Calculated properties

Crystal, Space group, Case, experiment, Method, Remark, Result
Nb8C3N5, Amm2, "Cl substituting for C (site 2 of 3), 1 in 6", -, r2SCAN+D3(BJ)-ATM, -, substitutional energy 0.62 eV
MoRu2Ni, Imm2, -, -, r²SCAN, -, average volume per atom 13.3 A^3/atom
thallium aluminum molybdate(10-10) surface, P-3m1, 4.8 Å thick, -, PET-MAD-S 1.6 (machine-learned potential), -, surface energy γ 1.94 J m⁻²
Pd4MgSr2Si3, P-4m2, "neutral Si self-interstitial, vs. pure elements, 40 atoms/cell", -, r2SCAN+SOC, doubtful: it includes the strain energy of another functional's geometry, energy of formation 1.34 eV
Cu8Sn, I4/mmm, "neutral Sn-on-Cu antisite (next to 10 Cu and 2 Sn), 27-atom cell, Cu-rich", -, r²SCAN, doubtful, energy of formation 0.97 eV
CuDyOSe, P4/nmm, -, -, GGA-PBEsol, not the ground state, "near-Fermi-level density of states (DOS, window half-width ≈ 0.2 eV) 2.082 states/eV per atom; spin polarization near EF -98.12 %; largest on-site spin moment 4.762 μB"
Zn2Cd3S4Te, C2, "Ag dopant on a Cd site (site 1 of 3), 1/9 substitution", -, r2SCAN+D3(BJ), doubtful, M_tot per cell 0.500 μB; largest on-site spin moment 0.104 μB
plutonium oxybromide, P4/nmm, -, "formation enthalpy = -870 kJ/mol (298 K, derived from reaction data)", optPBE-vdW, doubtful: it includes the strain energy of another functional's geometry, E_f -2.85 eV/atom
Be6Hg2Mg3ZnTe12, Cm, -, -, r²SCAN, -, "hole eff. mass (directional harmonic avg.) 0.456 m_0; energy of mixing ΔE_mix (reference states: Be3HgZn2Te6 and Be3HgMg2Te6, both in space group P3m1) 2.536 meV per atom"
Si3Ge5O16, P1, -, -, r²SCAN, -, E_f -2.23 eV/atom
AlIn3N3As, Pm, "neutral In-on-As antisite defect, vs. pure elements, 32 atoms/cell", -, GGA-PBEsol, -, energy of formation -0.68 eV
RbCsSe, P4/nmm, -, -, GGA-PBEsol, -, average volume per atom 44.6 A^3/atom
Pt4AuZn10, C2/m, "neutral Au-on-Pt antisite (site 1 of 2), 45-atom cell, from the pure elements", -, HSE, doubtful: it includes the strain energy of another functional's geometry, energy of formation 0.91 eV
ScHf6N8, Fm-3m, "neutral Sc-on-Hf antisite, 30-atom cell, from the pure elements", -, GGA-PBEsol, -, energy of formation -0.12 eV
InPt2Sr2(010) surface, C2/c, 11.9 Å thick, -, HSE, doubtful: it includes the strain energy of another functional's geometry, surface energy γ 0.93 J m⁻²
Ti2NAs, P63/mmc, "Pb dopant on a Ti site, 1/16 substitution", -, HSE, -, substitutional energy 7.41 eV
La6AgIn5, Cmmm, "(100) surface, 8.2 Å film", -, r²SCAN, -, work function φ 3.35 eV
TaAu2Cu, P4/mmm, -, -, BLYP, doubtful: it includes the strain energy of another functional's geometry, E_f 0.05 eV/atom
Mg2YGe2, I4/mmm, -, -, GGA-PBEsol, -, "near-Fermi-level density of states (DOS, window half-width ≈ 0.4 eV) 0.400 states/eV per atom"
cubic pyrochlore calcium pyroniobate, -, "Bi dopant on a Ca site, 1/8 substitution", undoped Ca2Nb2O7 (phase not stated): band gap = 4.3 eV (powder), HSE, -, computed max. energy gap near EF 2.618 eV; computed energy separation between the highest filled and lowest empty states 0.000 eV
Mo4VSi3, -, "(101) slab, about 11 Å thick, orientation given in the ordered crystal's axes, with niobium in place of the outermost molybdenum", -, GGA-PBEsol, -, computed band-gap energy 0.00 eV
Zn2Ni6Ge, -, "(10-10) slab, about 12 Å thick, orientation given in the ordered crystal's axes, with platinum in place of the outermost nickel", -, r²SCAN, -, work function φ 5.08 eV
niobium nitride, Pm-3m, -, -, r²SCAN, -, "near-Fermi-level density of states (DOS, window half-width ≈ 0.4 eV) 0.698 states/eV per atom"
NiCo2Y3(110) surface, P4/mmm, 9.4 Å thick, -, GGA-PBEsol, -, magnetic moment 0.03 Bohr magnetons per atom
Ni6Pt3Co5, P3m1, -, -, GGA-PBEsol, -, c13 148.1 GPa; c33 396.4 GPa; c44 73.96 GPa; largest on-site spin moment 1.841 μB; νH 0.317
PtSrBa(11-20) surface, P3m1, 8.8 Å thick, -, GGA-PBEsol, -, work function φ 2.58 eV
Mo2Li2RbCsO8, P3, -, -, GGA-PBEsol, doubtful, electron effective mass m* 5.58 m_0
WCoGe2Si2, P4/mmm, -, -, PET-OMat-S (machine-learned potential), -, GH 72.02 GPa; E_VRH 188.2 GPa; c11 242.7 GPa; c12 131.0 GPa; c13 105.9 GPa; c33 288.0 GPa
YBaNO(100) surface, Pca21, 10.7 Å thick, -, SevenNet-0 (machine-learned potential), -, surface energy γ 0.69 J m⁻²
Ge4Se3S, Cm, -, -, HSE, doubtful: it includes the strain energy of another functional's geometry, "energy of mixing ΔE_mix (reference states: GeS and GeSe, both in space group P3m1) 3.545 meV per atom"
IrTiSc(100) surface, Pnma, 9.7 Å thick, -, r2SCAN+SOC, -, work function φ 2.95 eV
Cu3Ag2Co3, Cm, "neutral missing Co atom (next to 5 Ag, 2 Co and 5 Cu), 24-atom simulation cell", -, HSE, "doubtful: the cells may be in different spin or electronic states, so their differences needn't come from the stated change", "near-Fermi-level density of states (DOS, window half-width ≈ 0.4 eV) 0.279 states/eV per atom; spin polarization near EF -20.98 %; M_tot per cell 15.78 μB; largest on-site spin moment 2.068 μB"